First-principles data

Crystal	Symmetry	Functional	E(VB) − E(VB−1) [eV]
C15H13NO	Cc	r²SCAN+rVV10	0.00
C8N4S3	P21/c	r²SCAN+rVV10	0.04